| crystal | space group | system | functional | remark | surface formation energy [J m-2] |
|---|---|---|---|---|---|
| tetragonal LuFe4As2(100) surface | P42/mnm | - | r²SCAN | - | 1.5 |
| tetragonal YTi4Mn2(110) surface | I4/mmm | - | r²SCAN | - | 1.5 |
| Fe2GeO5 | Ima2 | (100) surface | r²SCAN | may be polar | 1.2 |
| orthorhombic NaCr3Se5(113) surface | Cmcm | - | r²SCAN | - | 0.5 |
| hexagonal Zr3Os3BeSi2(11-21) surface | P-62m | - | r²SCAN | - | 2.6 |
| orthorhombic SmRu2B2(101) surface | Fddd | - | r²SCAN | - | 2.0 |
| tetragonal TcMn2Os(001) surface | P4/mmm | - | r²SCAN | - | 2.6 |
| rhombohedral cesium tribromogermanate(11-23) surface | R3m | - | r2SCAN+rVV10 | - | 0.2 |
| B2S3 | C2 | (010) surface | r²SCAN | - | 0.2 |
| Fe3Zn | Fm-3m | (110) surface | r²SCAN | - | 2.0 |
| orthorhombic B6O3N4(111) surface | Fdd2 | - | r²SCAN | may be polar | 1.4 |
| Nb33B6N14 | P321 | (0001) surface | r²SCAN | - | 2.7 |